Simulation summary

## hexagonal WTiS₂Se₂ (space group P-6m2), using the WNbS₂Se₂ cell parameters
r2SCAN+D3(BJ) results
average nearest-neighbour interatomic distance: 2.477 Å
mean bond length between the Ti site and its 6 nearest neighbours: 2.517 Å

## trigonal TiSi₃C₄ (space group P3m1), uniaxial strain ∥ [0001]: +2.4%, transverse dimensions constant
r²SCAN results
average nearest-neighbour interatomic distance: 1.921 Å
minimum first-shell distance around C: 1.905 Å
first-shell C bond distance (max.): 2.125 Å

## hexagonal CaMg₆Sc (space group P-6m2), using the CaMg₆Y cell parameters
r²SCAN results
average nearest-neighbour interatomic distance: 3.239 Å
mean bond length between the Sc site and its 12 nearest neighbours: 3.322 Å

## hexagonal TiNiGe (space group P-62m), using the TiPdGe cell parameters
r²SCAN results
average nearest-neighbour interatomic distance: 2.568 Å
mean bond length between the Ni site and its 4 nearest neighbours: 2.501 Å

## hexagonal InS (space group P-6m2), using the InSe cell parameters
r2SCAN+D3(BJ) results
average nearest-neighbour interatomic distance: 2.565 Å
mean bond length between the S site and its 3 nearest neighbours: 2.565 Å

## CuAl7 (space group Pmmm), on the lattice of AgAl7
r²SCAN results
average nearest-neighbour interatomic distance: 2.766 Å
mean bond length between the Cu site and its 12 nearest neighbours: 2.793 Å

## tetragonal Ru₃Ga (space group I4/mmm), using the Mn₃Ga cell parameters
r²SCAN results
average nearest-neighbour interatomic distance: 2.643 Å
mean bond length between the Ru site and its 12 nearest neighbours: 2.661 Å

## tetragonal MgHgSe₂ (space group I-42d), uniaxial strain ∥ [001]: +2%, transverse dimensions constant
HSE06 results
average nearest-neighbour interatomic distance: 2.620 Å
minimum first-shell distance around Se: 2.597 Å
first-shell Se bond distance (max.): 2.690 Å

## rhombohedral Sn₄SSe₃ (space group R-3m), uniaxial strain ∥ [1-100]: -3.6%, transverse dimensions constant
r²SCAN results
average nearest-neighbour interatomic distance: 2.899 Å
minimum first-shell distance around Sn: 2.841 Å
first-shell Sn bond distance (max.): 2.987 Å

## monoclinic CaMg₅Se₆ (space group C2/m), (100)-plane biaxial strain: +1%, cell clamped out of plane
r²SCAN results
average nearest-neighbour interatomic distance: 2.728 Å
minimum first-shell distance around Ca: 2.890 Å
first-shell Ca bond distance (max.): 2.903 Å

## tetragonal BaCaMg (space group I4mm), using the BaCaZn cell parameters
r²SCAN results
average nearest-neighbour interatomic distance: 3.392 Å
mean bond length between the Mg site and its 12 nearest neighbours: 3.603 Å

## orthorhombic In₂Al₂N₃As (space group Cmm2), using the Ga₂Al₂N₃As cell parameters
r²SCAN results
average nearest-neighbour interatomic distance: 1.967 Å
mean bond length between the In site and its 4 nearest neighbours: 2.184 Å

## α-WO₃ (space group P4/nmm), (100)-plane biaxial strain: -3.6%, cell clamped out of plane
HSE06 results
average nearest-neighbour interatomic distance: 1.791 Å
minimum first-shell distance around W: 1.727 Å
first-shell W bond distance (max.): 1.856 Å

## trigonal RbLiTeBr₆ (space group P312), using the RbLiTeCl₆ cell parameters
r²SCAN results
average nearest-neighbour interatomic distance: 2.682 Å
mean bond length between the Br site and its 2 nearest neighbours: 2.648 Å

## trigonal HfNb₂TaN₄ (space group P3m1), using the HfNb₂VN₄ cell parameters
r²SCAN results
average nearest-neighbour interatomic distance: 2.175 Å
mean bond length between the Ta site and its 6 nearest neighbours: 2.171 Å

## delta-Al₃Ni₂, sheared by +0.75% between the [0001] and [11-20] axes
r²SCAN results
average nearest-neighbour interatomic distance: 2.418 Å
minimum first-shell distance around Ni: 2.416 Å
first-shell Ni bond distance (max.): 2.720 Å